DFT results

compound  symmetry  case  theory  principal ¹³C hyperfine coupling constant of smallest magnitude [MHz]  intermediate-magnitude principal value of the ¹³C hyperfine tensor [MHz]  ¹³C hyperfine tensor eigenvalue with the largest absolute value [MHz]  core-polarization contribution to the ¹³C isotropic hyperfine coupling constant [MHz]
C  Fd-3m  Be on C's site next to O on C's site, charge +1, spin 1/2, about Cs symmetry, nucleus: C with 4 C at 1.50 to 1.55 Å, 1.5 Å from the atom with the most spin  HSE06  -6.66  -12.6  -13.6  -0.53
3C-SiC  -  pair made of an aluminum atom occupying a silicon lattice site and an aluminum atom occupying a silicon lattice site (AlSi–AlSi), 3C polytype, charge -1, spin 1/2, about C2v symmetry, nucleus: C with 4 Si at 1.87 to 1.89 Å, 3.0 Å from the atom with the most spin, mean of 4 alike  HSE06  0.18  -0.25  8.38  -3.00